First-principles data

Crystal, Symmetry, System, Method, Remark, Result
ScY₂AlO₆, #187, -, PBE, -, electron effective mass 0.91 electron masses
InGaN2, Cm, +0.8% uniaxial strain along [100], PBE, -, lattice constant a 12.59 Å; lattice constant b 3.384 Å; lattice constant c 5.914 Å; density 6.357 g/cm³; mean distance to the nearest neighbour 2.026 Å; shortest distance from In to its first shell of neighbours 2.134 Å
Sc₂In₃GaN₆, #99, +2.4% axial strain along [001] at fixed cross-section, PBE, -, "energy relative to the unstrained cell 4.625 meV/atom; uniaxial stress, positive in tension 5.019 GPa"
ordered GaTe₀.₂₅Se₀.₂₅S₀.₅, #156, +1% uniaxial strain parallel to [1-100], optB88-vdW, -, "energy relative to the unstrained cell 0.483 meV/atom; uniaxial stress, positive in tension 0.640 GPa"
BaCu₂As₂, #139, -, RPBE, -, density of states within about 0.2 eV of the Fermi level 0.485 states/eV per atom
hcp Ir, P63/mmc, +2% biaxial strain in the (0001) plane, r2SCAN, without LO-TO splitting, highest zone-center phonon 198 cm⁻¹
cubic CaZrO3, Pm-3m, at 1.5 GPa, r2SCAN, -, electron effective mass 0.52 electron masses
GeSi₅, #12, -1% uniaxial strain parallel to [010], Tersoff (force field), -, volume 20.3 Å³ per atom